First-principles data

Compound & Symmetry & Case & Method & Remark & Result \\
\hline
Sr$_{4}$Si$_{3}$O$_{10}$ & #139 & - & r²SCAN & - & calculated smallest direct gap 4.867 eV \\
ordered Al$_{0.5}$In$_{0.5}$Bi$_{2}$Se$_{4}$ & #10 & -2% [100] uniaxial strain & GGA-PBEsol & doubtful: it relaxed to a cell whose proportions differ from the given one's by over 8% & volume 25.9 Å³ per atom \\
Ag$_{2}$ZnBr$_{4}$ & #39 & - & PET-MAD-S 1.6 (machine-learned potential) & - & bulk modulus 17 GPa \\
Ni$_{7}$Cd & #225 & - & GGA-PBEsol & - & bulk modulus 200 GPa \\
Mg3SSe2 & Immm & - & GGA-PBEsol & - & volume 19.3 Å³ per atom \\
Pt5SSe8Te & P3m1 & +0.75% biaxial strain in the (0001) plane & r2SCAN+D3(BJ) & - & density of states within about 0.4 eV of the Fermi level 0.251 states/eV per atom; energy relative to the unstrained cell 1.364 meV/atom; mean in-plane stress, positive in tension 1.190 GPa \\
Ni$_{5}$Si & #65 & - & PET-OMat-S (machine-learned potential) & - & volume 10.7 Å³ per atom \\
Pb$_{7}$Se$_{3}$Te$_{4}$ & #166 & +0.8% [0001] uniaxial strain & GGA-PBEsol & - & volume 31.3 Å³ per atom \\
NiPdSi & #129 & - & r²SCAN & - & density of states within about 0.2 eV of the Fermi level 0.131 states/eV per atom \\
Zn$_{2}$OCl$_{2}$ & #70 & +1% [001] uniaxial strain & r²SCAN & - & volume 16.9 Å³ per atom \\
C$_{7}$H$_{11}$NO$_{4}$ & #4 & pressurized to 1 GPa & r2SCAN+D3(BJ) & - & longest distance from N to its first shell of neighbours 1.465 Å; change in volume -4.839 % \\
Rb$_{3}$MnO$_{4}$ & #121 & pressurized to 2 GPa & PBEsol+U & - & calculated band gap 2.03 eV \\